Task: estimate the DFT (r2SCAN) result for the (11-20) surface of Sc4IrCoNi2 (R-3m) (4.4 Å film).
Answer: specific surface energy 1.5 J m⁻²

Q: What does DFT (r2SCAN) give for the (100) surface of PdZrSb2 (P4/nmm) (6.3 Å film)?
A: The specific surface energy is 1.0 J m⁻².